DFT results

GGA-PBEsol gives Ca1 La1 Pb1 Sn5 in #25 (superlattice period 1 + 1) an energy of formation of -0.53 eV per atom.
SCAN predicts that SnPbSi2CGe3 in Pm (2 + 2 superlattice) (remark: doubtful) has a density of states within about 0.4 eV of the Fermi level of 0.192 states/eV per atom.
LAK gives As2 Hg1 in #98 a calculated band gap of 0.00 eV.
LDA gives B4 Co1 Fe2 Ni1 in #6 (superlattice period 1 + 1) a net moment of 0.16 μB per atom.
GGA-PBE predicts that InGaPAs in Pm has a volume of 25.1 Å³ per atom.
GGA-PBE gives ordered ZnSe₀.₅S₀.₅ in #115 a volume of 21.8 Å³ per atom.
HSE06@PBE gives a two-dimensional crystal of Ga1 In1 S1 Se1 (parallel-stacked bilayer with S in the hollow position) a calculated band gap of 1.93 eV.
WC gives Al1 Ni1 Ru1 Ti1 in #99 a volume of 13.2 Å³ per atom.
PBE+D3(BJ) predicts that a two-dimensional crystal of Bi1 S1 Sb1 Te2 (2L, parallel, top-layer Te over bottom-layer Sb) (remark: doubtful) has an electron affinity of 4.32 eV.
PBE+D3(BJ) predicts that a two-dimensional crystal of ordered In₀.₅Ga₀.₅Te has a lattice constant a of 4.187 Å, a mean distance to the nearest neighbour of 2.697 Å and a height between the outermost atoms of 5.336 Å.
GGA-PBE gives Cu1 Rh1 in #166 (superlattice period 1 + 1) (remark: doubtful) a density of states within about 0.4 eV of the Fermi level of 1.197 states/eV per atom.
MACE-MPA-0 (machine-learned potential) predicts that Ta4MoWCo2 in P4/mmm (1 + 1 superlattice) has a bulk modulus of 247 GPa.
HSE06+D3(BJ)-ATM gives a two-dimensional crystal of hafnium diselenide (HfSe₂) a calculated band gap of 1.19 eV.
PET-MAD-S 1.6 (machine-learned potential) gives a two-dimensional crystal of zinc thioaluminate (ZnAl₂S₄) (remark: doubtful: it includes the strain energy of another functional's geometry) an energy of formation of -1.07 eV per atom.
PET-MAD-S 1.6 (machine-learned potential) predicts that Li1 S1 Sc1 Se1 in #187 (superlattice period 1 + 1) has an elastic constant C44 of 25.17 GPa, a highest zone-centre vibration of the computed cell of 333.2 cm⁻¹ and a Poisson's ratio (Hill average) of 0.363.
GGA-PBE predicts that HfTiC2 in C2/m has a mean distance from C to its 6 nearest neighbours of 2.253 Å.
rSCAN predicts that a two-dimensional crystal of tantalum disulfide (TaS₂) (2L, parallel, top-layer S over bottom-layer Ta) has a density of states within about 0.2 eV of the Fermi level of 0.716 states/eV per atom.
GGA-PBEsol gives a two-dimensional crystal of vanadium disulfide (VS₂) a work function of 5.96 eV.
GGA-PBEsol predicts that L12 NbCo3 in Pm-3m has a density of states within about 0.4 eV of the Fermi level of 1.021 states/eV per atom.
PBE+D3(BJ) gives a two-dimensional crystal of indium monotelluride (InTe) (bilayer, 180° twist, Te on top of Te) a binding energy of the two layers of 0.174 J/m².
GGA-PBE gives Al3 As2 Ga3 P2 Sb2 in #6 (superlattice period 1 + 1) (remark: doubtful: it includes the strain energy of another functional's geometry) an energy of formation of -0.30 eV per atom.
PBE+D4 gives a two-dimensional crystal of magnesium chloride (MgCl₂) (2L, parallel, top-layer Cl over bottom-layer Mg) an electron affinity of 2.27 eV.
r²SCAN predicts that C1 N1 Ti4 in #119 (remark: doubtful: it includes the strain energy of another functional's geometry) has an energy of formation of -1.10 eV per atom.
r²SCAN gives a two-dimensional crystal of zirconium disulfide (ZrS₂) (bilayer, 0° twist, S atop S) a calculated smallest direct gap of 1.992 eV.